DFT results

hybrid DFT (HSE06) run on rhombohedral AlF3, C-on-Al substitution (C_Al) (remark: this method missed its lab check) finished: maximum stable charge state = 1 e, lowest stable charge state = -3 e
scalar-relativistic r2SCAN run on isolated neutral Li–Ni atom pair, lowest state found, positive when the dipole vector (− to +) points toward Ni finished: dipole at 0.3 Å internuclear separation = -1.15 D, dipole at 0.35 Å internuclear separation = -1.32 D, dipole at 0.4 Å internuclear separation = -1.47 D, dipole at 0.45 Å internuclear separation = -1.62 D, dipole at 0.5 Å internuclear separation = -1.78 D, dipole at 0.6 Å internuclear separation = -2.17 D